## Ru(acac)2(CO)2 adsorbed on Ru(10-15) precovered with 5.9 O per nm², 1.69 nm² cell, acac: acetylacetonate
r2SCAN+rVV10//rev-vdW-DF2 results
remark: the same calculation in rev-vdW-DF2 missed its lab check on clean surfaces; the layer rearranges into a higher form than its reference, and a lower one may exist; an adsorbed state may be short-lived; the search may have missed a lower arrangement of the layer
weakening of adsorption relative to the clean surface (positive if weaker): 1.67 eV

## SiH<sub>2</sub>Cl on Co/Si-terminated CoSi(100) with preadsorbed Cp (1.9 nm⁻²), 1.56 nm² cell
optB88-vdW//rev-vdW-DF2 results
remark: the same calculation in rev-vdW-DF2 missed its lab check on clean surfaces; the clean surface's cell may differ in width
weakening of adsorption relative to the clean surface (positive if weaker): -0.07 eV

## CH<sub>3</sub>CHOH on the hfac-covered Rh(111) surface (1.3 hfac nm⁻²), 1.57 nm² cell, hfac: hexafluoroacetylacetonate
rev-vdW-DF2 results
remark: this method missed its lab check on clean surfaces; the clean surface's cell may differ in width
weakening of adsorption relative to the clean surface (positive if weaker): -0.29 eV

## SiH<sub>3</sub>SiH<sub>2</sub>* on Si-terminated NbSi<sub>2</sub>(10-12) precovered with 13.7 Si*/nm², 1.53 nm² cell
rev-vdW-DF2 results
remark: this method missed its lab check on clean surfaces; an adsorbed state may be short-lived; the layer has a lower arrangement that the search missed; the clean surface was searched harder than the layer
weakening of adsorption relative to the clean surface (positive if weaker): 0.62 eV

## IrF<sub>6</sub> adsorbed on Ir(211) with a precoverage of 6.4 CH<sub>3</sub> nm⁻², 1.09 nm² cell
RPBE//rev-vdW-DF2 results
remark: the same calculation in rev-vdW-DF2 missed its lab check on clean surfaces; an adsorbed state may be short-lived; it binds differently on the clean surface
weakening of adsorption relative to the clean surface (positive if weaker): 1.11 eV

## H adsorbed on the Mo(110) surface with 2.3 preadsorbed EtCp ligands per nm², 1.75 nm² cell
optB88-vdW//rev-vdW-DF2 results
remark: the same calculation in rev-vdW-DF2 missed its lab check on clean surfaces; the clean surface's cell may differ in width
weakening of adsorption relative to the clean surface (positive if weaker): 0.01 eV

## SiH<sub>4</sub> on the Si-terminated (110) surface of Mo<sub>3</sub>Si precovered with 6.7 I/nm², 1.35 nm² cell
rev-vdW-DF2 results
remark: this method missed its lab check on clean surfaces; an adsorbed state may be short-lived; it binds differently on the clean surface
weakening of adsorption relative to the clean surface (positive if weaker): 1.21 eV

## atomic Cl adsorbed on Si-terminated CoSi2(111) precovered with 0.7 iPr-dad per nm², 1.49 nm² cell, iPr-dad: 1,4-diisopropyl-1,4-diazabutadiene
RPBE//rev-vdW-DF2 results
remark: the same calculation in rev-vdW-DF2 missed its lab check on clean surfaces; the clean surface's cell may differ in width
weakening of adsorption relative to the clean surface (positive if weaker): -0.12 eV